Calculated properties

Compound	Functional	Remark	Energy of reaction with all species adsorbed separately [eV]
Si(CH3)3(OH)* → Si(CH3)2(OH)* + CH3* on Ru(0001)	r2SCAN+rVV10//rev-vdW-DF2	not checked against measurements	-1.04
the reaction AlH(CH3)2Cl* + Rh(CO)2* → Al(CH3)2Cl* + RhH(CO)2* on Al/Rh-terminated RhAl(110)	rev-vdW-DF2	this method puts whole depositions too far uphill; a bond is so stretched that an adsorbate may be little more than its pieces	0.43
reaction CH3N(CH3)CH2C(CH2)O* + O* → CH3N(CH3)CHC(CH2)O* + OH* on the Cu(111) surface	r2SCAN+rVV10//rev-vdW-DF2	not checked against measurements	-0.05
reaction CCHCHCCHO* + O* → CCHCHCCO* + OH* on the Rh(211) surface	RPBE//rev-vdW-DF2	not checked against measurements	-0.28